the gas-phase dissociative electron attachment e⁻ + GeH2I2 → GeHI2 + H⁻; ωB97M-V//ωB97X-D3(BJ) (remark: not checked against measurements); 0 K thermochemical threshold energy 2.44 eV